1. VSn3Se8 (P-3m1): r2SCAN+D3(BJ) calculated band gap 0.00 eV
2. TiW2O8 (titanium tungsten oxide) (No. 164), in the unit cell of ZrW2O8: r2SCAN0 calculated band gap 4.84 eV
3. Ba3ScCo2O9 (barium scandium cobalt oxide) (No. 164): r2SCAN meta-GGA calculated density 6.276 g/cm3, mean nearest-neighbour distance 2.105 Å, a-axis length 5.635 Å, unit cell dimension c 6.914 Å, avg. NN distance at the Co site (6 neighbors) 1.941 Å
4. Ni-Pb compound Ni3Pb (No. 221), in the unit cell of Pd3Pb: AM05 largest atomic spin magnetic moment 0.000 μ_B